According to HSE06, Ru substituting for Ta (site 4 of 4) in BaTa6O16 (space group Amm2) (8.33% Ru) has a calculated largest gap near E_F of 2.215 eV, a calculated E_gap (HOMO-LUMO) of 2.215 eV, a total magnetization of the cell of 3 μB and a maximum local spin moment of 1.703 μB.

According to HSE06, a Ga2 Ni4 Sr1(101) slab (space group I4/mcm) (10.5 Å thin film) has an electronic density of states near the Fermi level (within about 0.2 eV) of 0.445 states/eV per atom.

According to HISS, a Si atom occupying a Ge lattice site (Si(Ge)) in Ge6 Ir7 Sc4 (space group Im3̄m) (1-in-12 replacement) has an electronic density of states near the Fermi level (within about 0.4 eV) of 0.296 states/eV per atom.

At the PBEsol level, a Pt3 Te8(0001) slab (space group R3̄) (3.6 Å thin film) (remark: doubtful) shows a vacuum work function of 3.88 eV.